Calculated properties

- Cs2Au2I3Cl3 (Fmm2): DFT (PBE) distance from Au to its farthest first-shell neighbor 2.684 Å
- Sn₂CuAu (Pmma, No. 51): DFT (PBE) distance from Au to its farthest first-shell neighbor 2.955 Å
- In₃AuNi₂ (Cmmm, No. 65), -1% [010] uniaxial strain: DFT (PBE) distance from Au to its farthest first-shell neighbor 2.874 Å, mean transverse strain ε_trans 0.318 %
- In₄Au (Ccce, No. 68): DFT (r2SCAN) distance from Au to its farthest first-shell neighbor 2.860 Å